Computed values

| Crystal | Symmetry | Method | Result |
|---|---|---|---|
| ScIr4B | P6/mmm | r2SCAN meta-GGA | resistivity × MFP, worst axis 17.3 ×10⁻¹⁶ Ω m² |
| LaSnSb2 | P4/nmm | r2SCAN+rVV10 | resistivity × MFP, worst axis 30.2 ×10⁻¹⁶ Ω m² |
| SrNi2GeP | I4mm | r2SCAN meta-GGA | resistivity × MFP, worst axis 15.0 ×10⁻¹⁶ Ω m² |
| YSc2Fe | P4/mmm | r2SCAN meta-GGA | resistivity × MFP, worst axis 20.8 ×10⁻¹⁶ Ω m²; current spin polarisation P 26 % |
| YNiP2 | I-4m2 | r2SCAN meta-GGA | resistivity × MFP, worst axis 17.3 ×10⁻¹⁶ Ω m² |
| Cu7As | Pmmn | r2SCAN+rVV10 | resistivity × MFP, worst axis 33.1 ×10⁻¹⁶ Ω m² |
| Sn4AsTe3 | P4/mmm | r2SCAN+rVV10 | resistivity × MFP, worst axis 48.7 ×10⁻¹⁶ Ω m² |
| CsPd2Bi | Pmmn | r2SCAN+rVV10 | resistivity × MFP, worst axis 287 ×10⁻¹⁶ Ω m² |
| TiNiB3 | Cmcm | r2SCAN meta-GGA | resistivity × MFP, worst axis 17.5 ×10⁻¹⁶ Ω m²; current spin polarisation P 20 % |
| CoPd4Ag | P4/mmm | r2SCAN meta-GGA | resistivity × MFP, worst axis 42.5 ×10⁻¹⁶ Ω m² |
| Ba2Pt3Ge5 | Ibam | r2SCAN meta-GGA | resistivity × MFP, worst axis 36.6 ×10⁻¹⁶ Ω m² |
| YbOs2P2 | I4/mmm | r2SCAN meta-GGA | resistivity × MFP, worst axis 19.8 ×10⁻¹⁶ Ω m² |
| Co3Cu2Al8 | Cmmm | r2SCAN meta-GGA | resistivity × MFP, worst axis 19.1 ×10⁻¹⁶ Ω m² |
| NiCu3 | Cmmm | r2SCAN meta-GGA | resistivity × MFP, worst axis 9.23 ×10⁻¹⁶ Ω m²; current spin polarisation P 21 % |
| Dy2CoGa8 | P4/mmm | r2SCAN meta-GGA | resistivity × MFP, worst axis 29.3 ×10⁻¹⁶ Ω m² |
| NbIr3In2 | P4/mmm | r2SCAN meta-GGA | resistivity × MFP, worst axis 10.9 ×10⁻¹⁶ Ω m² |